Calculated properties

tetragonal LaSiZr in P4/nmm, niobium atom occupying a zirconium lattice site, substituted fraction x = 1/8 by r2SCAN meta-GGA -> lattice constant a 4.297 Å, lattice constant c 8.064 Å, mean distance from the doped site to its 8 nearest neighbours 2.880 Å, change in volume per atom -1.217 %
monoclinic AsGaIn₇Sb₇ in Cm, phosphorus atom occupying an antimony lattice site (site 1 of 7), substituted fraction x = 1/21 by r2SCAN meta-GGA -> lattice constant a 7.863 Å, lattice constant b 4.542 Å, lattice constant c 29.82 Å, mean distance from the doped site to its 4 nearest neighbours 2.602 Å, change in volume per atom -1.311 %
orthorhombic Br₄Cs₅H in Fmmm, sulfur atom occupying a bromine lattice site (site 2 of 2), substituted fraction x = 1/12 by r2SCAN meta-GGA -> lattice constant a 7.280 Å, lattice constant b 7.207 Å, lattice constant c 35.83 Å, change in volume per atom 0.212 %
orthorhombic Al₂As₂In₃P₃ in Imm2 by r2SCAN meta-GGA -> lattice constant a 4.098 Å, lattice constant b 4.109 Å, lattice constant c 29.08 Å
SrAg2GaSn in I4mm by r2SCAN meta-GGA -> lattice constant a 4.668 Å, lattice constant c 10.86 Å
tetragonal AlInZr₆ in P4/mmm, lead atom occupying an indium lattice site, substituted fraction x = 1/4 by r2SCAN meta-GGA -> lattice constant a 4.423 Å, lattice constant c 8.865 Å, mean distance from the doped site to its 12 nearest neighbours 3.173 Å, change in volume per atom 0.327 %
tetragonal NbTi₂Zn in P4/mmm by r2SCAN meta-GGA -> lattice constant a 4.063 Å, lattice constant c 3.940 Å
orthorhombic AlGaIn₄Sb₆ in Pmm2, lead atom occupying an indium lattice site (site 2 of 4), substituted fraction x = 1/8 by r2SCAN meta-GGA -> lattice constant a 5.575 Å, lattice constant b 5.932 Å, lattice constant c 9.599 Å, mean distance from the doped site to its 8 nearest neighbours 3.287 Å, change in volume per atom 0.979 %